HSE06 (relaxed in HSE06) gives H interstitial in 1:3:6 (In:Ga:Zn) amorphous In-Ga-Zn oxide (sample #5 (154 atoms), Fermi level at the CBM, relative to ½H2) (remark: a learned potential made the glass; not checked against measurements; includes a lasting rearrangement of the glass) a formation energy E_f at the most favorable site for OH with two neighboring trapped electrons at charge -1 of 0.34 eV.
DFT-r2SCAN gives an O atom (bonded to 3 In and 1 Ga; 2.79 Å from the defect) at an O vacancy (charge 0; the missing O was bonded to 4 In; nearest metals In at 1.7 Å, In at 1.9 Å, In at 2.4 Å, In at 2.7 Å and In at 3.5 Å) in amorphous In-Ga-Zn oxide (In:Ga:Zn = 4:1:1) (remark: not checked against measurements; a learned potential made the glass; with the core hole its sign may differ) an initial-state O 1s binding energy relative to the average for oxygen in the defect-free film of 0.62 eV and a change in the atom's initial-state O 1s binding energy on introducing the defect of 0.29 eV.
DFT-r2SCAN predicts that substitutional Mg on the Ga site at the (11-20) prismatic stacking fault in GaN (P6_3mc) (displacement vector 1/2[1-101], charge state -1) has a Bader charge of Mg at the site nearest the fault plane of 1.70 e, a d_NN(Mg), site closest to fault plane of 2.002 angstrom, a net atomic charge of Mg from Bader analysis, far from the fault of 1.70 e and a nearest-neighbor distance of Mg far from the fault of 2.035 angstrom.
scalar-relativistic r2SCAN gives a neutral B atom interacting with a neutral Mn atom in vacuum (lowest-energy electronic solution found, interaction potential in units of the bare nucleus–nucleus Coulomb energy) (remark: not checked against measurements) a screening function Φ(R = 0.35 Å) of 0.146, a screening function Φ(R = 0.4 Å) of 0.119, a screening function Φ(R = 0.45 Å) of 0.0987, a screening function Φ(R = 0.5 Å) of 0.0819, a screening function Φ(R = 0.6 Å) of 0.0546 and a screening function Φ(R = 0.7 Å) of 0.0352.
a mean-field microkinetic model on optB88-vdW//rev-vdW-DF2 (worse than guessing on published processes) gives thermal Mo ALD (Mo(N(CH3)2)4 + HCOOH) on Mo(321) (doses: 10 Pa for 2 s then 100 Pa for 10 s, with 5 s purges) (remark: this model missed its lab check; every site acts as a step edge in the model; the model has no sink for the precursor's carbon, so any that stays limits growth; saturation is unsure, as dense layers rebuild the surface) a minimum ALD-window substrate temperature (50–400 °C scanned) of 375 °C.
DFT-r2SCAN predicts that TiRuSi (Pnma) (axes b < a < c) has a lattice parameter a of 6.123 angstrom, a lattice constant b of 3.974 angstrom and a unit-cell parameter c of 7.111 angstrom.
ωB97X-D3(BJ) predicts that the transition state for gas-phase ligand exchange between GaF3 and Si2H6 to give GaHF2 and SiH3SiH2F (via the spin-singlet route) has a modulus of the imaginary frequency ω‡ of 252 cm^-1, a length of the extra gallium-silicon bond connecting the two reaction partners of 2.76 angstrom, an order of the additional gallium-silicon bond between the two reacting species from Mayer analysis of 0.19 and a Σq_Hirshfeld (atoms of reactant 1) of -0.12 e.
PBE0-D3(BJ)//ωB97X-D3(BJ) gives the gas-phase dissociation GaH(NH2)2 → Ga(NH2)2 + H (remark: not checked against measurements) a dissociation energy at 0 K of 3.41 eV.
DLPNO-CCSD(T)/CBS//B3LYP-D4 plus ωB97M-V/SMD solvation gives aqueous Si–N hydrolysis of the Si(NH2)2F-NH2 cluster model of SiN_x with water as the attacking species (associative route in pure H₂O, 3 explicit waters in addition to the reactants) (remark: this method missed its lab check) a relative free energy of the product complex (PC) at 25 °C, with the sum of the isolated reactants set to zero of -68.1 kJ/mol.
DFT-r2SCAN predicts that Sn on Zn's site next to interstitial H in wurtzite ZnO (P63mc) (charge +1, Cs symmetry, local vibrational mode: the highest of 4, mainly a stretch of O-H) has a harmonic frequency of 3550 cm^-1, a harmonic vibrational frequency of the deuterated defect (H → D) of 2579 cm^-1 and a harmonic wavenumber after ¹⁶O → ¹⁸O isotopic substitution of one oxygen atom 0.97 Å from the defect's hydrogen of 3539 cm^-1.
scalar-relativistic r2SCAN predicts that a neutral Si atom interacting with a neutral Cu atom in vacuum (lowest-energy electronic state found) has a HOMO eigenvalue at an interatomic distance of 1.1 Å of -5.55 eV, a HOMO eigenvalue at an interatomic distance of 1.2 Å of -5.30 eV, a HOMO eigenvalue at an interatomic distance of 1.3 Å of -5.13 eV, a HOMO eigenvalue at an interatomic distance of 1.4 Å of -4.99 eV, a HOMO eigenvalue at an interatomic distance of 1.5 Å of -4.82 eV and a HOMO eigenvalue at an interatomic distance of 1.6 Å of -4.72 eV.
DFT-PBEsol predicts that Co on Mo's site in Mo3Si (Pm-3n) (remark: it's magnetic in only some functionals) has a Co defect site moment along the supercell's total magnetic moment of 0.00 μB.
optB88-vdW//rev-vdW-DF2 predicts that Al(CH3)2Cl adsorbed on Al-terminated θ-CuAl2(001) precovered with 6.8 CH3 per nm² (1.46 nm² cell) (remark: the same calculation in rev-vdW-DF2 missed its lab check on clean surfaces; the surface itself rearranges) has an adsorption energy E_ads (negative = bound) of -0.69 eV.
r2SCAN+rVV10//rev-vdW-DF2 predicts that the surface reaction Ta(NH3)F(a) → Ta(NH3)(a) + F(a) on the N termination of ε-TaN(10-11) (remark: the same calculation in rev-vdW-DF2 missed its lab check) has an intrinsic activation energy of the surface step, from the adsorbed reactant of 1.02 eV.
r2SCAN+rVV10 predicts that the reaction O-[C3H9Si]* + Mo(NMe2)4 → O-Mo(NMe2)3* + [C3H9Si]NMe2 (Mo(NMe2)4 = tetrakis(dimethylamido)molybdenum) at a full inhibitor layer of (dimethylamino)trimethylsilane (bound by SiMe3(NMe2) + H* → SiC3H9* + C2H7N; 2.8 per nm²), less one molecule per cell, on non-crystalline SiO2 with 4.1 surface OH groups per square nanometer (simulation cell cross-section 1.45 nm²) (remark: not checked against measurements; one patch of a glass that a learned potential made; the slab has a lower form) has a reaction energy from the separated reactants to the adsorbed products of 0.96 eV.
optB88-vdW//rev-vdW-DF2 gives the reaction SiH4* → SiH3* + H* on Ni-terminated δ-Ni2Si(100) (axes b < a < c) precovered with 1.9 (EtCp) per nm² (1.57 nm² cell) (remark: not checked against measurements; it may split as it lands) an energy change of the surface reaction, each species adsorbed on its own of 0.12 eV.
r2SCAN+rVV10 predicts that the reaction SiH2Cl2(g) → SiH2Cl* + Cl* (dissociative adsorption; SiH2Cl goes to the Si atom and Cl to the Ge atom) at neighbouring atoms of two dimers in one row (bare Si and bare Ge) on otherwise H-covered Si(001) with a (2×1) reconstruction (periodic surface cell, 2.36 nm²) (remark: this method missed its lab check on barriers) has an activation energy with respect to the adsorbed reactant of 0.19 eV, an E_TS − E(separated reactants) of -0.18 eV, a reverse barrier of 1.73 eV and an energetic span of the reaction path (largest rise from any state to a later one) of 0.19 eV.
PBEsol + Boltzmann transport gives Au2InGa2 (P6_3/mmc) (remark: the same calculation in r2SCAN missed its lab check) a phonon-limited electron mean free path at 295 K along the a axis, calculated as ρλ divided by the phonon-limited resistivity of 10.1 nm, a c-axis electron mean free path at 295 K, ρλ/ρ_ph of 7.94 nm, an electron mean free path along [100], weighted by contribution to the current, at 295 K of 10.9 nm and a current-weighted electron MFP along c at 295 K of 9.50 nm.
DFT-r2SCAN gives Cl_Si at the (211) twin boundary in C11b MoSi2 (replacing silicon 2.0 Å from the grain-boundary plane, one solute atom for every 0.85 nm²) (remark: not checked against measurements) a segregation energy E_seg (zero: solute substituting in bulk MoSi2, negative: bound) of -0.22 eV.
r2SCAN+rVV10 predicts that the ligand transfer O* + Hhfac → O-H* + hfac*, which hands hfac to a top In atom (originally bonded to 5 O) on bare bixbyite In2O3(111) surface (1.78 nm^2 surface supercell) (remark: not checked against measurements; no saddle was found; the barrier from the intact adsorbed state is unknown) has a transition-state energy relative to the initial state of the path of 0.00 eV.
binary-encounter-Bethe (BEB) theory on Hartree-Fock orbitals with an ωB97M-V threshold gives gaseous SiMe3(SMe) (name: (methanethiolato)trimethylsilane) (remark: not checked against measurements) a total electron-impact ionization cross section at the peak of 18.5 Å² and an electron impact energy at maximum σ_ion of 69 eV.
DFT-PBEsol predicts that Ca-doped polar orthorhombic Hf0.5Zr0.5O2 (Pca2₁) with Ca on 3.12% of cation sites and charge-compensating vacancies on 1.56% of O sites ((111) film, biaxial strain ε = +2%, one quasi-random cation arrangement in a Zr16Hf15CaO63 cell) (remark: not checked against measurements) has an average clamped static dielectric constant of 27.1, a film k value (static, out-of-plane, fixed strain) of 26.1, an average ion-clamped dielectric constant ε_∞ of 5.25, an ε_a at fixed strain (static, long axis) of 22.8, an ε_22^S (static) of 29.3 and a static relative permittivity ε_r along the polar c-axis at constant strain of 29.4.
transition-state theory on rev-vdW-DF2//r2SCAN+rVV10 gives the reaction [C5H4N]* + HfI4 → I* + [C5H4N]HfI3* at a full inhibitor layer of pyridine (bound by pyridine → C5H4N* + ½ H2; 4.7 per nm²), less one molecule per cell, on clean W(110) surface (in-plane cell area 1.48 nm², pressure of the gas 10 Pa) (remark: not checked against measurements; from a constrained structure, not a true saddle; the top may be a constrained point on the way into the layer; with estimated vibrations) a log10 of the net rate per site in s⁻¹ at 150 °C, for this reaction in the absence of competing ones of -2.9, a log10 of the net rate per site in s⁻¹ at 250 °C, for this reaction in the absence of competing ones of -3.2 and a log10 of the net rate per site in s⁻¹ at 350 °C, for this reaction in the absence of competing ones of -4.8.
HSE06 on r2SCAN geometries predicts that an O atom (bonded to 1 In, 2 Ga and 1 Zn; 3.50 Å from the defect) at interstitial H (charge -1; as a hydroxyl; nearest metals Ga at 2.4 Å, In at 2.8 Å, In at 2.9 Å, In at 3.1 Å and Ga at 3.1 Å) in In-Ga-Zn oxide (amorphous, 3:2:1 metal atomic ratio) (remark: such values missed their lab check; a learned potential made the glass; metals trap two of the electrons, and in HSE06 such forms are almost never as stable as charge +1; includes a lasting rearrangement of the glass) has an oxygen-17 quadrupolar coupling C_Q of -2.51 MHz.